DFT results

formula  symmetry  case  functional  remark  result
the reaction cyclo[C(O)CCHCHCHCHCHCH]* + O* → cyclo[C(O)CCCHCHCHCHCH]* + OH* on Cu(111)  -  -  rev-vdW-DF2  this method missed its lab check  energy barrier measured from the isolated adsorbed reactants 1.25 eV
an isolated pair of neutral Cd and Te atoms  -  lowest electronic state found, relative to the separate atoms  scalar-relativistic PBE0  not checked against measurements  interatomic potential energy U(r) at r = 0.8 Å 705.2 eV; interatomic potential energy U(r) at r = 0.9 Å 450.9 eV; interatomic potential energy U(r) at r = 1 Å 286.6 eV; interatomic potential energy U(r) at r = 1.1 Å 181.7 eV; interatomic potential energy U(r) at r = 1.2 Å 115.9 eV; interatomic potential energy U(r) at r = 1.3 Å 74.56 eV
hexagonal 4H-NdLuO₃  -  relaxed to zero stress  DFT (PBEsol)  not checked against measurements; the 4H hexagonal cell is probably only metastable; the 4H hexagonal cell is partly reconstructed; the 4H hexagonal cell's phonons weren't tested  excess energy over the perovskite form 592.0 meV per formula unit
free-standing (100) slab of nonpolar orthorhombic (Pbcn) Hf₀.₅Zr₀.₅O₂ with 6 cation layers  -  uncapped, strained +1.5% along both in-plane axes, Hf and Zr each occupying every other cation plane, face indexed on a 4.9 × 5.7 × 5.2 Å lattice  r2SCAN on r2SCAN+rVV10 geometries  not checked against measurements  E_surf (mean of both faces, relative to the equally strained crystal) 1.90 J m-2; total energy referenced to the zero-strain bulk monoclinic phase (space group P21/c) 714.6 meV per cation; energy of the equally strained parent crystal relative to the unstrained bulk monoclinic (P21/c) phase 110.1 meV per cation; absolute vacuum-level difference between the two surfaces 0.00 eV
gas-phase DEA channel TaCl₄(OAc) + e⁻ → TaCl₄⁻ + OAc  -  -  ωB97M-V//ωB97X-D3(BJ)  not checked against measurements; a ground state's spin is unsure  thermodynamic threshold energy at 0 K 2.39 eV
amorphous Si₃N₄ with 4.3×10¹⁴ cm⁻² NH₂ and 4.3×10¹⁴ cm⁻² NH  -  reaction [C5H7O2]* + HfI4 → I* + [C5H7O2]HfI3 at a full inhibitor layer of acetylacetone (enol) (bound by Hacac + NH2* → C5H7O2* + NH3; 3.4 per nm²), less one molecule per cell,, 1.16 nm² periodic slab model  r2SCAN+rVV10  one patch of a glass that a learned potential made; the slab has a lower form  reacting Hf-O distance at the transition state 2.38 Å; reacting I-Si distance at the transition state 4.31 Å; reacting Hf-I distance at the transition state 2.78 Å; reacting O-Si distance at the transition state 2.65 Å
dissociation of gaseous Pd(OH)₂⁻ into Pd(OH)⁻ and OH  -  -  ωB97M-V//ωB97X-D3(BJ)  not checked against measurements  energy change on dissociation at 0 K 3.60 eV
hydroxylated monoclinic HfO2(-111), with 2.3 terminal OH and 2.3 bridging OH per nm²  -  surface O atom (bonded to 2 Hf, and to Hf of the adsorbate; 0.7 Å below the adsorbate-free surface's top heavy atom) beside the adsorbed product of the step O-H* + O-Hf(NMe2)3* → (O)2Hf(NMe2)2* + HNMe2 (earlier: Hf(NMe2)4 binds at O-H and loses NMe2 as HNMe2), coverage 0.76 per nm²  r2SCAN on r2SCAN+rVV10 geometries  the product may have lower forms  ground-state partial charge on O from Bader analysis -1.28 e; Bader atomic charge q(O) in the core-hole final state, hole charge counted -0.78 e
ZrO₂ in the polar orthorhombic Pca2_1 structure with Ce replacing 12.5% of the cations, the dopants filling adjacent (001) cation planes of the polar phase in turn  -  unstressed, Zr₂₈Ce₄O₆₄ simulation cell, uniform polarization switching through a tetragonal intermediate structure  r2SCAN+rVV10  this method missed its lab check; real films switch at far lower fields  E_c,int from the path's maximum slope, forward direction 5.2 MV/cm; homogeneous-switching coercive field from the path's steepest slope, backward 5.3 MV/cm
α-quartz SiO₂  P3₂21, no. 154  F-As pair (F_O–As_Si), charge -1, spin 1/2, about C1 symmetry, nucleus: O with 2 Si at 1.61 Å, 3.53 Å from the atom with the most spin  r2SCAN on HSE06 geometries  this charge is never the stable one  ¹⁷O quadrupolar coupling constant C_Q -5.33 MHz; atomic spin population (Voronoi partitioning) 0.016 electrons
Cl/Rh(100) (fcc Rh) at 4.3 Cl atoms/nm² after random deposition and annealing  -  arithmetic mean, n = 2 samples, simulation cell 116 Å² in area  PBEsol + Boltzmann transport  the same calculation in r2SCAN missed its lab check  1 − p, with p the Fuchs specularity parameter (0 for specular reflection) 0.844; surface-scattering contribution to the resistivity–thickness product per surface, thick-film limit 5.65 μΩ cm nm
gas-phase dissociative electron attachment e⁻ + GeMe2(vinyl) → GeMe(vinyl)⁻ + CH3  -  -  r2SCAN-D4//ωB97X-D3(BJ)  not checked against measurements  thermodynamic threshold energy at 0 K 1.04 eV
aqueous cleavage of the Si-O bond of Si(OH)-O at a bridgehead of the cage Si(OSiH2O)3SiH (a cluster model of SiO2) by H3PO4  -  3 extra explicit H2O, [etchant] = 1 M, associative pathway  ωB97M-V/SMD//B3LYP-D4  this method missed its lab check  effective activation Gibbs energy at 25 °C (maximum rise above the lowest preceding minimum, reactants included) 72.6 kJ mol⁻¹; log10 of the pseudo-first-order Eyring rate constant per bond in s⁻¹ at 25 °C and 1 mol/L etchant 0.1; Eyring log(k_2/M⁻¹ s⁻¹) per bond at 25 °C and infinite dilution 0.1
splitting of CH₂C(O)CHCO* into co-products CH₂C(CH)O* and CO* on the (0001) face of ruthenium  -  -  r2SCAN+rVV10//rev-vdW-DF2  not checked against measurements  reaction energy with each species adsorbed separately -0.09 eV
thermal ALD of Al3Ti on Al-terminated Al3Ti(110) from Ti(N(CH3)2)3Cp, then Al(CH3)3  -  doses: 10 Pa for 2 s then 100 Pa for 10 s, with 5 s purges  a mean-field microkinetic model on optB88-vdW//rev-vdW-DF2 (worse than guessing on published processes)  this model missed its lab check; the model has no sink for the precursor's carbon, so any that stays limits growth; saturation is unsure, as dense layers rebuild the surface; no growth of Al3Ti, with solid TiC favoured; that may be false, as this functional puts deposition too far uphill  net Al GPC at 100 °C 0.00 atoms/nm²; net Ti GPC at 100 °C 0.00 atoms/nm²; net Al GPC at 200 °C 0.00 atoms/nm²; net Ti GPC at 200 °C 0.00 atoms/nm²
H/Si(110)  -  reaction SiH4(g) + H* → SiH3* + H2(g) (exchange with a surface group; the molecule's Si atom gives one of its own H atoms to the leaving group, and takes the surface's) at a surface Si atom, 1.25 nm² simulation cell  HSE06-D3(BJ)//r2SCAN+rVV10  not checked against measurements  energy of adsorption before reaction, with negative values for bound states -0.20 eV; reaction energy after desorption of the gaseous product, relative to the separated reactants -0.19 eV; ΔE_rxn from the separated reactants to the adsorbed products, prior to desorption -0.22 eV; desorption energy of the gas-phase product 0.03 eV
TiO₂ (anatase, 8 f.u.) with Y on 2 of the Ti sites and Cl on 2 of the O sites  -  minimum-energy configuration among those examined, no residual stress, sp. gr. P-1  r2SCAN+rVV10  not checked against measurements; functionals give different forms of the anatase cell  fraction of O character at the top of the valence band 0.94; Ti character of the CBM 0.96
TaC  Fm-3m, no. 225  interstitial Si atom  RPBE on r2SCAN geometries  not checked against measurements  E_sol(Si) vs. bulk Si 7.25 eV
rutile TiO₂ with 2 Ti replaced by Al and 1 oxygen vacancy in a supercell of 16 formula units  -  (110) epilayer commensurately strained on SnO₂, most stable atomic arrangement identified, sp. gr. P1  r2SCAN+rVV10  not checked against measurements; the rutile cell can't hold a distortion that may lower it; for one orientation of the dopants  average length of the bonds to aluminum 1.947 Å; shortest nearest-neighbour bond length at Al sites 1.905 Å; effective co-ordination number of aluminum 5.8; max. Al displacement from ideal site 0.13 Å; average length of the bonds to titanium 1.914 Å; shortest nearest-neighbour bond length at Ti sites 1.749 Å
aqueous conversion of [RuO2F3(H2O)]⁻ (distorted octahedral, triplet) to [RuO2F3]⁻ (trigonal bipyramidal, triplet)  -  mass-balanced with liquid-phase water  PBE0-D3(BJ)/SMD//B3LYP-D4 with no outer waters  not checked against measurements  standard free energy change ΔG° at 25 °C -16.7 kJ mol⁻¹
a shorted capacitor of polar (Pca21) Hf0.5Zr0.5O2 (001) between N-ended NbN(111) electrodes  -  8 cation planes thick, ordered alloy, rock-salt NbN strained to fit the film, abrupt single-domain model, polarization counted from cubic fluorite, planes counted from the interface that the polarization points away from  r2SCAN+rVV10  not checked against measurements; an electrode reconstructed  plane-resolved DOS at E = E_F in cation plane no. 7 0.0013 per eV per cation; plane-resolved DOS at E = E_F in cation plane no. 8 0.029 per eV per cation
gas-phase reaction SiH3OC(CF3)(CHC(CF3)(O)) → SiH3OC(CF3)(CHCO) + CF3  -  -  RPBE//PBE0-D3(BJ)  not checked against measurements  reaction enthalpy Δ_rH at T = 298 K 272.1 kJ mol⁻¹
InP (F-43m) with C replacing 3.7% of the In atoms (7.3×10²⁰ cm⁻³)  -  periodic array of neutral dopants, at the undoped r2SCAN+rVV10 lattice, site symmetry 3m, no spin-orbit coupling  TASK on r2SCAN geometries  not checked against measurements; another form is close in energy, and other methods may prefer it  total spin moment per impurity 1 Bohr magnetons; C magnetic moment 0.36 Bohr magnetons; magnetic moment on the nearest neighbors of C 0.00 Bohr magnetons
Si substituting for Ni at the metastable form of the coincidence interface of Si-terminated NiSi2(111) with O-terminated α-quartz SiO2(0001)  -  antisite at the most stable site, one per 0.88 nm², 7:4 coincidence cell, 19.1° rotation, SiO₂ strained by 2.4% and 2.4%  r2SCAN meta-GGA  an idealized interface, with no sites tried inside the SiO2; the partner has distorted; the clean interface may be only metastable  nearest-neighbor Si-Ni distance from the antisite atom 2.30 Å; nearest-neighbor Si-Si separation around the Si antisite 2.34 Å; Bader charge of the antisite Si atom 0.24 e; volume of the Voronoi cell centered on the antisite Si atom 15.4 Å^3
W₂N  I4₁/amd, no. 141  Al randomly substituted for W, mean over directions with stationary atoms, defect-to-lattice-site ratio 6.2:100, or 9% of the tungsten positions  PBEsol + Kubo-Greenwood  not checked against measurements  residual (zero-temperature) resistivity 93.8 micro-ohm cm; specific residual resistivity of the defects ρ_0/c 15 μΩ cm per % of sites
otherwise H-passivated 4H-SiC(0001) surface with bilayer-high steps  -  reaction F* + H* → HF(g) (recombinative desorption) at two neighbouring atoms of a step's edge (C-F and C-H), 2.62 nm² simulation cell  r2SCAN+rVV10  this method missed its lab check on barriers; a higher saddle may lie on the way; a spin crossing wasn't calculated; its electronic state is in doubt; other bonds change too; the surface rearranged as it relaxed  barrier for the back reaction of the adsorbed products 0.85 eV
polar o-phase ZrO₂ (Pca2_1) doped with Sc on 6.25% of cation sites, with 1.56% of the O sites vacant for charge compensation and a further 3.12% vacant uncompensated  -  cell and ions relaxed to zero stress, single Zr₃₀Sc₂O₆₁ SQS cell, single-domain state, 1 along the long axis, 3 along P measured from the fluorite phase  r2SCAN+rVV10  not checked against measurements  C11 351 GPa; C22 363 GPa; C33 352 GPa; C23 122 GPa; C13 111 GPa; C12 142 GPa
PdScGe  P-62m, no. 189  r2SCAN-optimized geometry  r2SCAN meta-GGA  -  G/A (ballistic) across (0001) 0.595 ×10¹⁵ S/m²; G/A (ballistic) across (10-10) 0.419 ×10¹⁵ S/m²; G/A (ballistic) across (11-20) 0.420 ×10¹⁵ S/m²; G/A (ballistic) across (10-11) 0.585 ×10¹⁵ S/m²
polar orthorhombic (Pca21) Hf0.5Zr0.5O2 with Sc on 6.25% of the cation sites, compensating vacancies on 1.56% of the O sites and uncompensated vacancies on 1.56% of the O sites  -  stress-free, one quasi-random Hf15Zr15Sc2O62 cell, uniform polarization reversal with the polar and spacer layers swapping roles  DFT-LDA  not checked against measurements  relative energy of the reversed state (initial state = 0, dopants not redistributed) 18.9 meV per formula unit; spontaneous polarization P_s (half the switched charge along c) 51.4 μC/cm²
Al(N(CH₃)₂)I2(ad) → AlI₂(ad) + N(CH₃)₂(ad) on γ-TiAl(110) (Al termination)  -  -  RPBE//rev-vdW-DF2  -  activation energy from the adsorbed reactant 0.70 eV; E_a,app (from the gas-phase reactant) -0.64 eV
Al₂YSi₂  P-3m1, no. 164  r2SCAN-optimized geometry  r2SCAN meta-GGA  -  product of bulk resistivity and electron mean free path for current along a, with constant mean free path 12.5 ×10⁻¹⁶ Ω m²; ρλ along the c axis at constant λ 103 ×10⁻¹⁶ Ω m²; resistivity scaling figure of merit ρλ (constant-λ approximation, from orientation-averaged σ) 17.6 ×10⁻¹⁶ Ω m²
borosilicate glass with four B to 15 Si (modelled as Si30B8O72)  -  reaction B-O + NH3 → B-NH2 + H-O of one molecule with one B-O bond, at one 1.37 Å bond picked for a low product, with the attacked B bonded to 3 O, and the leaving O to 2 B at an angle of 130° to the bond, at the transition state  r2SCAN+rVV10  the glass is a bond-switching model  Bader atomic charge Q of the attacked boron centre 2.39 e; net Bader charge on the departing O -1.53 e; Bader charge of the molecule-derived N -1.50 e; net Bader charge on the transferring H 0.59 e